DFT results

Formula; Symmetry; System; Functional; Result
potassium tetrachloroferrate(III) (KFeCl4); P21/c; ferromagnetic configuration; PBE0; magnetization M 0.83 Bohr magnetons per atom
GeSc2SeTe3; Imm2; +3% equibiaxial strain in (100); HSE06; theoretical minimum vertical band gap 1.238 eV